Simulation summary

At the DD-PBE0 on HSE06 geometries level, the Ca_{Al}-Be_{Al} complex in wurtzite AlN (-1 charge state, S = 1/2, symmetry close to C1) shows a combined contribution of all aluminum atoms to the net spin magnetisation of 0.01 electrons, a combined contribution of all beryllium atoms to the net spin magnetisation of -0.01 electrons, a combined contribution of all calcium atoms to the net spin magnetisation of 0.05 electrons and a combined contribution of all nitrogen atoms to the net spin magnetisation of 0.95 electrons.

According to LAK on r2SCAN geometries, the O atom (of those within 4 Å) whose 1s level changes most at an O vacancy holding one H (charge -1; with two electrons trapped on metals) in amorphous In-Zn mixed oxide with a molar In-to-Zn ratio of 1:1 (remark: such values missed their lab check; a learned potential made the glass; most sites may ionize in a larger cell; some sites aren't minima in HSE06; most sites are probably less stable than at charge +1) has an average absolute ¹⁷O quadrupole coupling constant C_Q for the 4 sites where O is bonded to 1 In and 3 Zn of 2.68 MHz.

At the LAK on r2SCAN+rVV10 geometries level, 2H-MoTe2 (P63/mmc) with N on 1% of the Te sites (2.6×10²⁰ cm⁻³) (bulk layered crystal, periodic array of neutral dopants, at the undoped r2SCAN+rVV10 lattice, no spin-orbit coupling) (remark: not checked against measurements) shows a height of the K conduction valley above the conduction band minimum, undoped host of 0.171 eV, a doped-minus-undoped energy of the conduction valley at K relative to the conduction band edge of -0.053 eV and a depth of the valence valley at K below the valence band edge in the undoped host of 0.025 eV.

At the HSE06 level, P on Si's site near the interface of SiO2 on Si(001) (model 3) (1.5 Å into the amorphous SiO2 from interface 2, at a site bonded to 4 O) (remark: one site in one model; one charge is only metastable; includes a wider rearrangement of the stack; not converged with the cell's size; this method missed its lab check) shows an E − Ev of Si for the vertical -1 → 0 transition of 0.90 eV, an E_relax after vertical transition (-1 → 0) of 0.53 eV and a mass-weighted displacement ΔQ between charge states 0 and -1 of 3.5 amu^½ Å.

At the r²SCAN level, Fe solute atom at the [1-10]-axis Σ11 symmetric tilt CSL boundary on the (113) plane of fcc Cu (solute coverage of one atom per 0.85 nm²) (remark: not checked against measurements) shows a surface binding energy of the solute relative to a substitutional site in bulk Cu, negative for binding, for the site inherited from the cleaved boundary of 0.17 eV.

According to HSE06-D3//r2SCAN+rVV10, Cl2 adsorption on fluorinated bixbyite Y2O3(111), bridging F coverage 3.1 nm⁻² (coverage 0.52 per nm², reacted: split into Cl (on Y) and Cl (on O), 1 Cl-Cl bond opened) (remark: not checked against measurements; other products may be lower) has a reaction energy for chemisorption from the gas, with reaction at the surface (negative = exothermic) of -2.24 eV.

At the ωB97M-V//ωB97X-D3(BJ) level, the dissociative attachment Pd(OH)(CH3C(NCH3)2) + e⁻ → Pd(OH) + CH3C(NCH3)2⁻ in the gas phase (Me-amd: N,N'-dimethylacetamidinato) (remark: not checked against measurements) shows a thermochemical threshold Eth(0 K) of 0.88 eV.

According to RPBE at r2SCAN's lattice, the N_{O}-Mg_{Hf} complex in ordered Hf0.5Zr0.5O2 (Pc) (polar ortho. phase, Hf and Zr (001) planes stacked alternately, O site of coordination number 3, net charge +2, C1 defect symmetry) has an average N–O bond length over 2 bonds to the defect N of 1.369 Å.

According to LDA on r2SCAN+rVV10 geometries, a free-standing (010) film of 10 cation layers cut from θ (C2/m) Al2O3 (indexed on a 11.8 × 2.9 × 5.6 Å cell, with 3 HF taken up on each face per 64 Å² cell) (remark: not checked against measurements) has a specific surface energy (mean of both faces, relative to the crystal and free HF at 0 K) of 0.1 J m⁻², an energy relative to bulk corundum (α phase, R-3c) and isolated HF at 0 K of 153.4 meV per cation, a parent-phase energy relative to α-corundum (R-3c) of 127.8 meV per cation and a [E(slab + n HF) − E(bare slab) − n E(HF)]/n of -2.511 eV.

At the r²SCAN level, H_i near a-SiO2 on β-Ga2O3(010) (2.1 Å into the β-Ga2O3 from interface 2, bonded to 1 O at charge +1, bonded to 1 O at charge -1, Fermi level at the VBM of β-Ga2O3, against H2 molecules) (remark: one site in one model; not checked against measurements) shows a ΔEf, charge state +1 of -3.26 eV.

According to r2SCAN on r2SCAN+rVV10 geometries, a C atom (in C2H6Ga; bonded to 3 H and Ga; one of 2 alike) of the adsorbed product of the step O-H* + GaMe3 → O-GaMe2* + CH4 on hydroxylated anatase TiO2 (001) facet with 4.7 singly coordinated OH groups per nm² (surface coverage 0.78 nm⁻²) (remark: the real surface's full reconstruction is left out; the product may have lower forms) has a ground-state q_Bader(C) of -0.42 e, a final-state Bader charge of C, including the core-hole charge of -1.20 e and an increase in the adsorbate's Bader electron population with the core hole (an overestimate of the charge transfer) of 0.14.

According to r2SCAN with a full core hole, an O atom (neighbours Ga at 1.80 Å (which has 4 O), Zn at 1.89 Å (4 O), Zn at 1.98 Å (4 O)) in amorphous Ga-Zn mixed oxide with a molar Ga-to-Zn ratio of 1:5 (defect-free quenched configuration #3, spectral broadening 1 eV, measured ZnO peak used as the energy calibration standard) (remark: such values missed their lab check; a learned potential made the glass) has an E_onset (O K-edge, σ = 0.25 Mb) of 532.09 eV, an intensity-weighted mean energy of the O K-edge absorption (528–548 eV) of 538.57 eV, a 1st peak energy in O K-XANES (of 2 peaks) of 536.5 eV and an energy position of oxygen K-edge XANES peak 2 of 2 of 544.9 eV.

According to r²SCAN, a free-standing wire, 0.78 nm across and running along [001], of orthorhombic TiSi2 (Cmcm) (12 atoms/cell, cell formula Ti4Si8) (remark: this method missed its lab check on elements' work functions; magnetic here, unlike the bulk, perhaps spuriously) has a work function of 4.05 eV.

At the PBEsol on r2SCAN geometries level, an extra Ni atom in amorphous ZrSiO4 (charge +3, Fermi level at mid-gap, mean over cells' lowest sites) (remark: not checked against measurements; a learned potential made the glass; charge or spin leaves the guest in some cells; an electronic state is unsure; this method may prefer other sites) shows a solution energy relative to bulk Ni of 3.28 eV and a solution energy relative to an isolated Ni atom of -2.18 eV.

According to r2SCAN ΔSCF on r2SCAN+rVV10 geometries, a surface Hf atom (bonded to 6 O, and to N of the adsorbate; 0.8 Å below the adsorbate-free surface's top heavy atom) beside the adsorbed product of the step SiH(NMe2)3 → SiH(NMe2)2* + NMe2* on HfO2(-111) (monoclinic, clean surface) (surface coverage 0.76 nm⁻²) (remark: its lab check passed, but had no case like this; the product may have lower forms; less sure for a transition metal in a compound) has a Hf 4f7/2 BE shift from the substrate signal of -0.23 eV, an initial-state term of ΔEB(Hf 4f7/2) relative to the substrate line of -0.20 eV and a final-state relaxation term in BE(Hf 4f7/2) − BE(substrate Hf 4f7/2) of -0.03 eV.

According to r2SCAN+rVV10, the etch step COF2(g) → COF (on 2 Si) + F (on 1 Si) (COF2 breaking its C-F bond) on bare Si(100)-p(2×2) buckled-dimer surface (surface unit cell of 1.18 nm²) (remark: not checked against measurements; the path starts from an adduct; the saddle covers only a later part of the step; the saddle covers only part of the step) has a reverse activation barrier, Ea,rev of 1.94 eV.